compound & space group & system & functional & remark & result \\
\hline
ZnPbS2 & #99 & - & rev-vdW-DF2 & - & average Fermi velocity 4.868 10⁵ m/s \\
Ag2CuSn & #156 & under 10 GPa pressure & vdW-DF-C09 & doubtful & average Fermi velocity 10.56 10⁵ m/s \\
PdSe & #194 & uniaxial strain ∥ [0001]: +2%, transverse dimensions constant & DFT-PBE & - & average Fermi velocity 4.252 10⁵ m/s; E(ε) − E(0) 3.628 meV per atom; uniaxial normal stress (compression negative) 3.022 GPa \\
BaTiPCl & #160 & - & PW91 & - & average Fermi velocity 1.249 10⁵ m/s \\